Calculated properties

Cd5Zn3S6Te2 [R3m], substitutional Sb impurity at the Cd site (site 5 of 5), 1 in 15; r2SCAN+D3(BJ)-ATM; net spin moment of the cell: 1 μB; largest spin moment on one atom: 0.317 μB
monoclinic Rb2KYF6, neutral missing Y atom, 40-atom cell; DFT (PBEsol); net spin moment of the cell: 3 μB; largest spin moment on one atom: 0.561 μB
epsilon-iron monosilicide, substitutional Sn impurity at the Fe site, 1 in 16; HLE17 (remark: doubtful); net spin moment of the cell: 12 μB; largest spin moment on one atom: 1.713 μB
GaAl5N3P3 [P3m1], substitutional Sn impurity at the P site (next to 4 Al), 1 in 12; SOGGA11 (remark: doubtful); net spin moment of the cell: 0.256 μB; largest spin moment on one atom: 0.054 μB
Ba2ScBiO6 [R-3], Cl substituting for O, 1 in 18; DFT (PBEsol); net spin moment of the cell: 0.939 μB; largest spin moment on one atom: 0.144 μB
CsVCl6 [F-43m], Mo substituting for V, 1 in 4; SCAN; net spin moment of the cell: 1 μB; largest spin moment on one atom: 0.784 μB
MnAlGe (manganese aluminum germanide) [Pnma], neutral Mn antisite on the Ge site, 24-atom cell; DFT (PBEsol) (remark: doubtful: the moment doesn't fit the electron count, so bands are partly filled on this k-mesh); net spin moment of the cell: 3.161 μB; largest spin moment on one atom: 2.822 μB
Mg6ZrS8 [I4/mmm], substitutional P impurity at the S site (6-fold site), 1 in 16; HLE16 (remark: doubtful); net spin moment of the cell: 0.999 μB; largest spin moment on one atom: 0.356 μB
MgZnSSe [Cm], Cu substituting for Zn (site 1 of 3), 1 in 9; r2SCAN+rVV10; net spin moment of the cell: 1 μB; largest spin moment on one atom: 0.353 μB
Ba7Sr4Ca [P-3m1], substitutional Y impurity at the Sr site (site 1 of 2), 1 in 16; DFT (PBEsol) (remark: doubtful: the moment doesn't fit the electron count, so bands are partly filled on this k-mesh); net spin moment of the cell: 0.829 μB; largest spin moment on one atom: 0.080 μB
rock salt strontia [Fm-3m], substitutional As impurity at the O site, 1 in 16; HSE06 hybrid DFT (remark: doubtful); net spin moment of the cell: 1 μB
wurtzite-stannite CZGS, substitutional Fe impurity at the Cu site, 1 in 8; r2SCAN meta-GGA; net spin moment of the cell: 3 μB; largest spin moment on one atom: 2.776 μB
Ba5Nb4O15 [P-3m1], Ga substituting for Nb (3-fold site), 1 in 4; DFT (PBEsol); net spin moment of the cell: 2 μB; largest spin moment on one atom: 0.576 μB
stannite Cu2CdSiTe4, substitutional Ta impurity at the Cd site, 20% Ta; r2SCAN meta-GGA; net spin moment of the cell: 1 μB; largest spin moment on one atom: 0.731 μB
Ga2Al3BN6 [R3], substitutional Hg impurity at the Ga site (site 2 of 2), 1 in 8; PBEsol+U; net spin moment of the cell: 0.999 μB; largest spin moment on one atom: 0.118 μB
spinel trisilicon tetranitride, substitutional Rh impurity at the Si site (4-fold site), 4.17% Rh; DD-RSH-CAM; net spin moment of the cell: 1 μB; largest spin moment on one atom: 0.575 μB